DFT results

1. Cs2HgTe in Fm-3m: DD-PBE0 computed band gap E_g 2.61 eV
2. MoNb2N3 in P6_3/mmc, no. 194: PBEsol computed band gap E_g 0.00 eV
3. HfMoSi2C4 in P3m1, +2% biaxial strain in the (0001) plane, other dimensions held: HSE06 computed band gap E_g 0.00 eV
4. CaZnP in C2/m, no. 12, +2% axial strain in the [010] direction: HSE12s computed band gap E_g 1.07 eV
5. BeSO4 in I-4, at 1.5 GPa: PBE0@PBE computed band gap E_g 9.93 eV
6. MgTi2O4 in Fd-3m, +2% uniaxial strain along [001]: PBEsol computed band gap E_g 0.00 eV
7. ordered MgSe0.125S0.125Te0.75 in Pm, no. 6, +1% axial strain in the [010] direction: r²SCAN+D3(BJ) computed band gap E_g 3.15 eV
8. HfZrTiTe6 in P312, no. 149: r²SCAN+D3(BJ) computed band gap E_g 0.00 eV
9. SnSiO4 in Cmmm: LDA computed band gap E_g 2.36 eV
10. KFe2IO6 in R3: HISS computed band gap E_g 4.52 eV
11. SnWS4 in P-6m2, no. 187: r²SCAN+rVV10 computed band gap E_g 0.00 eV
12. smithsonite (ZnCO3) in R-3c, -3% biaxial strain in the (11-20) plane: PBEsol computed band gap E_g 3.62 eV
13. CdSnS2 in C2/m, no. 12, -2.4% biaxial strain parallel to (001): HSE06 computed band gap E_g 0.38 eV
14. Al6P3AsSb2 in P3m1, on the lattice of Ga6P3AsSb2: r²SCAN0 computed band gap E_g 1.72 eV
15. Mg2Zn2SSe3 in Pmm2: PBEsol computed band gap E_g 1.81 eV
16. Ti4Ni4In2BiSb in I-4, no. 82: HSE06 computed band gap E_g 0.56 eV